r²SCAN gives Mg8NiRh2 (C2/m) a reflectance at 450 nm of 56 %, a reflectance at 550 nm of 55 %, a reflectance at 633 nm of 55 % and a reflectance at 650 nm of 55 %.
r²SCAN gives tetragonal La2YRh2 (P4/mbm, no. 127) a bare Drude plasma energy of 2.63 eV, a minimum unscreened plasma energy over polarizations of 2.51 eV, an energy of the lowest-lying plasmon of 10.54 eV, a total solar absorptance of an opaque surface of 41 %, a visible light transmittance of a 10 nm film of 17 % and a width of the photon-energy range with hyperbolic dispersion of 0.00 eV.
r2SCAN+rVV10 gives Y6SiTe3S2 (C2/m) an E_form of -1.77 eV atom⁻¹.
r2SCAN+rVV10 gives triclinic C26H18N8O6 (P-1, no. 2) a mean net atomic charge of C from Bader analysis of 0.42 e, a mean net atomic charge of H from Bader analysis of 0.25 e, a mean net atomic charge of O from Bader analysis of -1.04 e and a mean net atomic charge of N from Bader analysis of -1.13 e.
r²SCAN predicts that Sr3YB24 (Pmmm) has an absorption cross section per unit volume of a small sphere in water from 400 to 700 nm of 3.6 μm²/μm³ and an absorption cross section per unit volume of a small sphere in water from 700 to 1350 nm of 12 μm²/μm³.
r²SCAN predicts that hexagonal Zr6RuBi2 (P-62m, no. 189) has a calculated SOC-corrected band gap of 0.00 eV.
r2SCAN+rVV10 gives orthorhombic Cs2LiTaSe4 (Fddd, no. 70) a mean Bader basin volume V_Bader of Cs of 40.6 Å³, a mean Bader basin volume V_Bader of Li of 3.6 Å³, a mean Bader basin volume V_Bader of Ta of 16.1 Å³ and a mean Bader basin volume V_Bader of Se of 43.2 Å³.
r²SCAN gives hexagonal PaSi2 (P6/mmm, no. 191) an Im ε_inter at ħω = 3 eV of 18 and an Im ε_inter at ħω = 5 eV of 13.